First-principles data

PBEsol ΔSCF on r²SCAN+rVV10 geometries predicts that a C atom (in C8H23HfN4; bonded to 2 H, N and C; one of 2 alike) of the adsorbed product of the step O-Hf(NEtMe)3* + Me2NNH2 → O-Hf(NEtMe)2(NHNMe2)* + HNEtMe (earlier: Hf(NEtMe)4 binds at O-H and loses NEtMe as HNEtMe) on α-cristobalite SiO2(101) with 4.9 single silanols per nm² (coverage 0.61 per nm²) (remark: its lab check passed, but had no case like this; the product may have lower forms) has a core-level C 1s binding energy (from the vacuum level of the adsorbate-free surface, calibrated to one measured line) of 290.51 eV. HSE06 on r²SCAN geometries gives an O atom (bonded to 1 Ga and 3 Zn; to 1 In and 3 Zn without the defect; 2.50 Å from the defect) at an O vacancy (charge 0; the missing O was bonded to 2 In and 1 Ga; nearest metals Ga at 1.1 Å, In at 2.0 Å, In at 3.0 Å, Zn at 3.2 Å and In at 3.6 Å) in amorphous InGaZnO4 (cooled at 270 K/ps) (remark: such values missed their lab check; a learned potential made the glass; includes a lasting rearrangement of the glass) a quadrupole coupling C_Q of ¹⁷O of 1.74 MHz.